Q: What does PET-MAD-S 1.6 (machine-learned potential) give for HfCo$_{6}$Ge$_{6}$ (space group P6/mmm) ((10-10)-plane biaxial strain: -0.8%)?
A: The atomic volume is 12.6 Å³ per atom.

Task: estimate the rigid-ion Morse (force field) result for LiCoFeO3 (space group C2) (remark: doubtful).
Answer: compression modulus 180 GPa

Q: What does PBEsol give for Ir3Ge4 (space group R-3m)?
A: The enthalpy of formation is -0.25 eV atom⁻¹.

Task: estimate the r2SCAN result for WC-type ZrTe (uniaxial strain ε = +1.2% along [11-20]).
Answer: computed band gap 0.00 eV

Task: estimate the SevenNet-l3i5 (machine-learned potential) result for Pb$_{4}$MgSeTe$_{4}$ (space group I4/mmm).
Answer: polycrystalline shear modulus in the Voigt-Reuss-Hill approximation 18.73 GPa, Hill-averaged Young's modulus 47.55 GPa, elastic stiffness constant C$_{11}$ 62.55 GPa, elastic stiffness constant C$_{12}$ 37.51 GPa, elastic stiffness constant C$_{13}$ 5.40 GPa and elastic stiffness constant C$_{33}$ 87.97 GPa

Q: What does r2SCAN give for Cs$_{3}$TaS$_{4}$ (space group I-42m)?
A: The enthalpy of formation is -1.41 eV atom⁻¹.

Task: estimate the PBEsol result for Mg$_{3}$Cd$_{2}$ZnS$_{6}$ (space group P-4m2).
Answer: enthalpy of formation -1.05 eV atom⁻¹

Task: estimate the MACE-MPA-0 (machine-learned potential) result for CaTa$_{7}$O$_{9}$ (space group P4/mmm).
Answer: min. optical phonon freq. at Γ (imag. as negative) -145.9 1/cm

Task: estimate the LAK result for Mg3ZnV2O8 (space group R-3m) (+2.4% uniaxial strain along [0001]).
Answer: magnetic moment per atom 0.14 Bohr magnetons per atom

Q: What does HSE06 give for Cs2K2Zn4Sb3P (space group Cm) (+0.8% uniaxial strain along [001])?
A: The atomic volume is 32.7 Å³ per atom.

Task: estimate the LDA result for Ta5W4 (space group I4/mmm).
Answer: D(E) averaged from about 0.2 eV below to about 0.2 eV above E$_{F}$ 0.806 states/eV per atom

Task: estimate the rVV10 result for CH$_{3}$Br (space group Cmc2$_{1}$) (remark: without LO-TO splitting).
Answer: ω$_{max}$(Γ) 3111 1/cm

Q: What does rev-vdW-DF2 give for rhombohedral HfTiSnS6 (hafnium titanium tin sulfide) (space group R-3) (uniaxial strain ε = +1.5% along [11-20])?
A: The strain energy is 1.435 meV per atom and the σ$_{uniaxial}$ (tensile > 0) is 1.516 GPa.

Q: What does rSCAN give for RbBrCl$_{2}$ (space group R-3m) ((0001)-plane biaxial strain: +2%) (remark: doubtful)?
A: The hole eff. mass (directional harmonic avg.) is 2.410 m_0.

Task: estimate the HSE06 result for Sc$_{4}$PTeSeS (space group P2/m).
Answer: D(E) averaged from about 0.2 eV below to about 0.2 eV above E$_{F}$ 0.354 states/eV per atom

Task: estimate the r2SCAN result for Al$_{4}$NbGa$_{3}$ (space group I4/mmm) (in the unit cell of Zr$_{4}$NbGa$_{3}$).
Answer: D(E) averaged from about 0.2 eV below to about 0.2 eV above E$_{F}$ 0.394 states/eV per atom